Simulation summary

According to DFT (PBEsol), the (001) surface of orthorhombic NiGe [Pnma] (8.6 Å thick film) has a density of states within about 0.2 eV of the Fermi energy of 0.490 states/eV per atom.
At the DFT (PBEsol) level, a slab model of the (010) surface of Ni1 Si1 (approximately 10 Å thick) shows a density of states within about 0.2 eV of the Fermi energy of 0.358 states/eV per atom.
At the DFT-LDA level, a (0001) film of TaSi2 (about 9 Å thick, with Sn for the outermost Si) shows a density of states within about 0.2 eV of the Fermi energy of 0.706 states/eV per atom.
At the DFT (PBE) level, the (001) surface of Al5 Co2 [C2/m] (11.9 Å thick film) shows a density of states within about 0.2 eV of the Fermi energy of 0.484 states/eV per atom.
At the DFT (PBEsol) level, the (001) surface of orthorhombic FeTe2 (7.7 Å thick film) shows a density of states within about 0.2 eV of the Fermi energy of 0.457 states/eV per atom, a DOS spin polarization near EF of -79.76 % and a largest atomic spin magnetic moment of 1.914 μB.
At the DFT (PBEsol) level, the (11-20) surface of NbVC [P3m1] (7.5 Å film) shows a density of states within about 0.2 eV of the Fermi energy of 0.777 states/eV per atom.
At the AM05 level, the (001) surface of Si2 Zr1 [Cmcm] (7.4 Å thick film) shows a density of states within about 0.2 eV of the Fermi energy of 0.408 states/eV per atom.
According to DFT (PBEsol), a slab model of the (11-20) surface of Al1 Ca1 Si1 (thickness ≈ 10 Å, indices referred to the ordered cell) has a density of states within about 0.2 eV of the Fermi energy of 0.467 states/eV per atom.
At the rev-vdW-DF2 level, B1 In1 N1 Sb1 [P3m1] shows a density of states within about 0.2 eV of the Fermi energy of 0.146 states/eV per atom, a Hill-averaged shear modulus GH of 42.26 GPa, an aggregate Young's modulus Y (VRH) of 108.4 GPa, a C11 of 155.3 GPa, a C12 of 60.05 GPa and a C13 of 28.80 GPa.
At the optB86b-vdW+U level, the (100) surface of TiNbO4 [Cmmm] (9.9 Å film) shows a density of states within about 0.2 eV of the Fermi energy of 0.333 states/eV per atom.
At the PW91 level, Hf3 Sc1 [P63/mmc] shows a density of states within about 0.2 eV of the Fermi energy of 0.738 states/eV per atom.
According to WC, the (100) surface of Mo1 Pt1 [Pmma] (6.7 Å thick film) has a density of states within about 0.2 eV of the Fermi energy of 1.156 states/eV per atom.
At the DFT (PBEsol) level, the (001) surface of Ce1 Te1 [Fm-3m] (12.5 Å thick film) shows a density of states within about 0.2 eV of the Fermi energy of 3.833 states/eV per atom, a DOS spin polarization near EF of 77.29 % and a largest atomic spin magnetic moment of 1.003 μB.
At the WC level, the (10-11) surface of Ca2 N1 [R-3m] (9.1 Å thick film) shows a density of states within about 0.2 eV of the Fermi energy of 0.378 states/eV per atom.
According to DFT (PBE), the (001) surface of Ir1 S2 [Pa-3] (5.7 Å thick film) has a density of states within about 0.2 eV of the Fermi energy of 0.909 states/eV per atom.
According to r2SCAN meta-GGA, a two-dimensional structure of Se4 Sn1 Zr1 [C2/m] (4L) has a density of states within about 0.2 eV of the Fermi energy of 0.193 states/eV per atom.
At the DFT (PBE) level, the (11-20) surface of HfNbCN [R3m] (7.9 Å film) shows a density of states within about 0.2 eV of the Fermi energy of 0.409 states/eV per atom.
According to DFT (PBEsol), the (010) surface of B1 Co1 [Pnma] (4.6 Å thick film) (remark: doubtful) has a density of states within about 0.2 eV of the Fermi energy of 0.461 states/eV per atom.
At the WC level, a slab model of the (110) surface of Mg1 Rh1 (approximately 11 Å thick) shows a density of states within about 0.2 eV of the Fermi energy of 0.794 states/eV per atom.
At the PBE+D3(BJ) level, a two-dimensional structure of S4 Se3 Te1 Ti4 [P3m1] (1 monolayer) shows a density of states within about 0.2 eV of the Fermi energy of 0.283 states/eV per atom.
At the optB88-vdW level, the (001) surface of AuCuSn2 [Pnnm] (8.8 Å film) (remark: doubtful) shows a density of states within about 0.2 eV of the Fermi energy of 0.376 states/eV per atom.
According to DFT (PBEsol), the (11-20) surface of N2 Ta1 W1 [P3m1] (7.6 Å thick film) has a density of states within about 0.2 eV of the Fermi energy of 0.446 states/eV per atom.
According to r2SCAN meta-GGA, the (100) surface of Au2 Y3 [P4/mbm] (4.0 Å thick film) has a density of states within about 0.2 eV of the Fermi energy of 1.019 states/eV per atom.
At the DFT (PBE) level, the (100) surface of Lu1 Os2 Si2 [I4/mmm] (6.2 Å thick film) shows a density of states within about 0.2 eV of the Fermi energy of 0.758 states/eV per atom.
According to DFT-LDA, a slab model of the (0001) surface of Mg3 Sn1 (ca. 10 Å thick, outermost magnesium exchanged for zinc) (remark: doubtful) has a density of states within about 0.2 eV of the Fermi energy of 0.437 states/eV per atom.
At the DFT (PBE) level, the (100) surface of Se1 Ti1 [Pnma] (12.8 Å thick film) shows a density of states within about 0.2 eV of the Fermi energy of 0.897 states/eV per atom.
According to DFT (PBE), the (110) surface of L10 NiFe [P4/mmm] (5.3 Å film) has a density of states within about 0.2 eV of the Fermi energy of 1.058 states/eV per atom, a DOS spin polarization near EF of -64.23 % and a largest atomic spin magnetic moment of 2.972 μB.
At the WC level, the (100) surface of Au5 Pt1 [C2/m] (21.2 Å thick film) shows a density of states within about 0.2 eV of the Fermi energy of 0.377 states/eV per atom.
At the DFT (PBE) level, Zr2Fe [I4/mcm] shows a density of states within about 0.2 eV of the Fermi energy of 0.967 states/eV per atom.
According to r2SCAN+rVV10, a slab model of the (010) surface of Ir1 Ni1 Si2 (≈12-Å-thick layer with the outermost Ir substituted by Pt, indices in the ordered crystal's lattice basis) has a density of states within about 0.2 eV of the Fermi energy of 0.363 states/eV per atom.
According to WC, a slab model of the (001) surface of Au1 Cu1 Sn1 (ca. 13 Å thick, outermost tin exchanged for indium) (remark: doubtful) has a density of states within about 0.2 eV of the Fermi energy of 0.428 states/eV per atom.
At the DFT-LDA level, TiZrNTe2 [R3m] shows a density of states within about 0.2 eV of the Fermi energy of 0.400 states/eV per atom.